[r2SCAN+rVV10] ferroelectric Pca2_1 Hf0.5Zr0.5O2(001) film sandwiched between W(110) electrodes under short-circuit conditions, 8 cation planes thick, ordered alloy, bcc W strained to the film, abrupt single-domain model, polarization referenced to cubic fluorite, at the top interface all outermost cations replaced by Ta and 1/2 O added per outermost cation, P pointing away from the top interface (remark: not checked against measurements): electron barrier shift ΔΦe at the upper interface (nonstoichiometric minus stoichiometric) = 0.48 eV
[PBEsol] antipolar orthorhombic Pbca ZrO2 with a lanthanum cation fraction of 6.25% and a compensating oxygen-vacancy concentration of 1.56% of O sites, epitaxial constraint: polar phase (001), biaxial strain -3%, orientation of lowest energy for this phase, 1 SQS, Zr30La2O63 (remark: not checked against measurements): energy referenced to the polar Pca21 film = -66.9 meV per formula unit